{"formula": "[Ru(C4H4O6)(H2O)4]⁺ in aqueous solution", "case": "octahedral, doublet, ligand bound by 1 alcohol O and 1 carboxyl O, protonated at alcohol O and carboxyl O; ligand, in any protonation state: L-tartrate", "xc": "ωB97M-V/SMD//B3LYP-D4 with no outer waters", "Wiberg bond order from Ru to the ligand's alcohol O": 0.75, "Wiberg bond order from Ru to the ligand's carboxyl O": 0.42, "lowest Wiberg bond order from Ru to water": 0.28, "highest Wiberg bond order from Ru to water": 0.38}